Within LDA, Li2MoO6Sn (space group R-3, No. 148) (-1.5% (0001) biaxial strain) (remark: without LO-TO splitting) is found to have a highest phonon wavenumber at q = 0 (without LO–TO splitting) of 857 cm-1.

Within PET-OMat-S+D3(BJ) (machine-learned potential), In2SSe (space group P-6m2, No. 187) (remark: without LO-TO splitting) is found to have a highest phonon wavenumber at q = 0 (without LO–TO splitting) of 271 cm-1.

O4PbW (space group I41/amd, No. 141) was studied in GGA-PBE (remark: without LO-TO splitting), where its highest phonon wavenumber at q = 0 (without LO–TO splitting) equals 918 cm-1. In the lab, O4PbW (scheelite, I41/a) shows a highest zone-centre phonon of 905 cm⁻¹ (Ag W-O stretch, Raman).

Within GGA-PBEsol, Al2LaO6Y (space group P-3m1, No. 164) (remark: without LO-TO splitting) is found to have a highest phonon wavenumber at q = 0 (without LO–TO splitting) of 874 cm-1.